Simulation summary

Ag3Cu3Sn2 (Pm) | PET-OMAD-S (machine-learned potential) | isotropic shear modulus μ (Hill approximation) 32.60 GPa | E_VRH 88.45 GPa
Rb2MgNiF6 (R-3m) | PBE+U | volume 15.0 Å3/atom
Co2NiSi6 (I4/mmm), -1% uniaxial strain along [100] | DFT-PBE (remark: without LO-TO splitting) | highest optical phonon frequency at Γ 395 1/cm
Sb2CO (P-6m2), at 15 GPa | DFT-PBEsol | lattice parameter a 3.165 Å | c-axis length 6.309 Å | density ρ 8.240 g cm⁻³ | average nearest-neighbor distance ⟨d_NN⟩ 2.388 Å | mean distance between the antimony site and the 6 closest atoms 2.415 Å
NiMn (R-3m) | AM05 | net magnetic moment μ 0.24 μ_B/atom
ordered Cd0.4Hg0.2Zn0.4S (Cm) | PET-MAD-S 1.6 (machine-learned potential) | min. optical phonon freq. at Γ (imag. as negative) 24.32 1/cm
ordered In0.75Ga0.25Te (Cmmm) | PET-MAD-S 1.6 (machine-learned potential) (remark: without LO-TO splitting) | highest optical phonon frequency at Γ 129 1/cm
Co11Pd3 (P3m1), (0001) biaxial strain, ε_∥ = +2.4%, ε_⊥ = 0 | DFT-PBEsol | calculated E_gap 0.00 eV